DFT results

- Au(111) with 7.7 F/nm² on the terrace, etch step *AuF + *F → AuF2(g) (the Au is an adatom, and takes F from the terrace), 1.16 nm² cell: r2SCAN+rVV10 gold-fluorine distance in the transition-state geometry, for the bond that forms 2.73 angstrom, Au-F interatomic distance at the saddle point, shorter of two bonds the reaction breaks 2.15 angstrom, Au–F distance at the saddle point, longer of two bonds broken by the reaction 2.45 angstrom, lower bound on the imaginary-mode wavenumber of the transition state 96 1/cm